Simulation summary

formula; symmetry; case; functional; result
TiHg2; P6_3/mmc, #194; treated as non-magnetic; DFT-r2SCAN; calculated band gap 0.00 eV
NiSc8In22TcS48; R3; -; DFT-r2SCAN; average volume per atom 21.7 Å³/atom
KTi7C26S14; P3; -; r2SCAN+rVV10; "ρ_calc 2.44 g/cc; formation energy ΔEcp relative to the most competing phases 26 meV/atom; E_coh 6.50 eV per atom; N(EF) 0.16 per eV per atom"
GdO(OH); P2_1/m, #11; -; DFT-r2SCAN; heat of formation -2.78 eV per atom